Calculated properties

When the recoil ejection of N from the surface of initially bare Cu(110), then modified (added N: 2.8 per nm²) (kick along the outward normal to the N atom, which has 4 N-Cu bonds to the surface and lies 0.02 Å below the highest atom, 0.72 nm² cell at 0 K) is calculated with DFT-r2SCAN (remark: this method missed its lab check on differences between elements' cohesive energies), the energy cost of removing a neutral nitrogen atom with all atomic positions fixed is 4.71 eV. We ran HSE06 on r2SCAN geometries on the recoil ejection of Br from the surface of (-111) facet of monoclinic HfO2 with an added HBr loading of 0.8 per nm² on the formerly bare surface (outward normal impulse on an outermost bromine atom bound to the surface via 3 hafnium neighbors, 1.31 nm² simulation cell at 0 K) (remark: not checked against measurements) and found that its energy cost of removing a neutral bromine atom with all atomic positions fixed is 4.90 eV. When the recoil ejection of AlF from the surface of rearranged form of amorphous Al2O3 with F, then modified (O replaced by 2 F: 0.9 per nm²) (kick along the outward surface normal applied to AlF as a unit, bridging ligands included, 3 Al-O, 1 Al-F and 1 F-Al surface bonds, Al 3.95 Å beneath the topmost atom, 1.11 nm² supercell, T = 0 K) is calculated with r2SCAN+rVV10 on r2SCAN geometries (remark: not checked against measurements; a learned potential made the glass), the frozen-fragment dissociation energy for loss of neutral AlF is 14.44 eV. We ran DFT-r2SCAN on the recoil ejection of ZrBr3 from the surface of monoclinic-phase ZrO2 (-111), bare prior to replacing O with 2 Br (6.8 per square nanometre) (T = 0 K, supercell area 1.33 nm², outward normal recoil of the whole ZrBr3 species, with its Zr atom 2.12 Å deeper than the topmost atom and 3 Zr–Br bonds to the surface) (remark: not checked against measurements) and found that its frozen-fragment dissociation energy for loss of neutral ZrBr3 is 4.45 eV. When the recoil ejection of O from the surface of rearranged form of fluorinated β-Ga2O3(010), with terminal F and bridging F (O knocked outward at 0° to the surface normal, starting 3.01 Å below the highest atom, 4 O-Ga bonds to the substrate, 1.37 nm² supercell at 0 K) is calculated with RPBE on r2SCAN geometries (remark: not checked against measurements), the energy cost of removing a neutral oxygen atom with all atomic positions fixed is 7.26 eV. When the recoil ejection of ZnCl from the surface of rearranged form of amorphous InGaZnO4 with OH, then modified (added HCl: 5.2 per nm²) (kick along the outward normal to the group ZnCl as a whole, which has 1 Zn-O and 2 Zn-Cl bonds to the surface and whose Zn lies 1.47 Å below the highest atom, 1.16 nm² cell at 0 K) is calculated with RPBE on r2SCAN geometries (remark: not checked against measurements; a learned potential made the glass), the frozen-fragment dissociation energy for loss of neutral ZnCl is 4.83 eV. When the recoil ejection of SiO from the surface of Si0.5Ge0.5(100)-(2×1), with one H on each dimer atom, then modified (added O: 6.5 per nm²) (kick along the outward normal to the group SiO as a whole with ligands that it shared with its neighbours, which has 2 Si-Si, 1 Si-Ge and 1 O-Si bonds to the surface and whose Si lies 3.56 Å below the highest atom, 1.22 nm² cell at 0 K) is calculated with DFT-r2SCAN (remark: not checked against measurements), the frozen-fragment dissociation energy for loss of neutral SiO is 7.77 eV. We ran r2SCAN+rVV10 on r2SCAN geometries on the recoil ejection of Cl from the surface of Mo(110), with half a layer of O in threefold hollows (2×1), then modified (added Cl: 3.6 per nm²) (outward normal impulse on an outermost chlorine atom bound to the surface via 3 molybdenum neighbors, 1.12 nm² simulation cell at 0 K) (remark: the same calculation in r2SCAN missed its lab check on differences between elements' cohesive energies) and found that its energy cost of removing a neutral chlorine atom with all atomic positions fixed is 4.28 eV. When the recoil ejection of AlO from the surface of O/Al(110) at a coverage of 4.4 atoms/nm² (collective kick of the AlO unit (shared ligands in) along the surface normal, outward, 1 Al–Al, 3 Al–O and 1 O–Al bonds to the surface, Al at −0.94 Å relative to the highest atom, 0.90 nm² cell, 0 K) is calculated with PBEsol on r2SCAN geometries (remark: the same calculation in r2SCAN missed its lab check on differences between elements' cohesive energies), the frozen-fragment dissociation energy for loss of neutral AlO is 9.87 eV. We ran DFT-r2SCAN on the recoil ejection of Cl from the surface of HCl/Ge(100) at a coverage of 3.1 HCl per nm² (starting from the clean p(2×2) buckled-dimer surface) (chlorine at the very top of the slab, attached through 1 Cl–Ge bond, recoiling perpendicularly outward, 0 K, 1.28 nm² cell) (remark: this method missed its lab check on differences between elements' cohesive energies) and found that its energy cost of removing a neutral chlorine atom with all atomic positions fixed is 3.63 eV. When the recoil ejection of H from the surface of Si(100)-(2×1) where each dimer bears one OH on one atom and one H on the other, the OH all on the same side of the row (H bonded to 1 surface Si atom and 0.64 Å lower than the highest atom, initial velocity along the outward normal, 1.18 nm² supercell, T = 0 K) is calculated with r2SCAN+rVV10 on r2SCAN geometries (remark: the same calculation in r2SCAN missed its lab check on differences between elements' cohesive energies), the energy cost of removing a neutral hydrogen atom with all atomic positions fixed is 3.50 eV. When the recoil ejection of WH from the surface of H/W(110) at a coverage of 4.7 atoms/nm² (collective kick of the WH unit (shared ligands in) along the surface normal, outward, 10 W–W, 1 W–H and 2 H–W bonds to the surface, W at −1.11 Å relative to the highest atom, 0.85 nm² cell, 0 K) is calculated with r2SCAN+rVV10 on r2SCAN geometries (remark: the same calculation in r2SCAN missed its lab check on differences between elements' cohesive energies), the frozen-fragment dissociation energy for loss of neutral WH is 11.19 eV.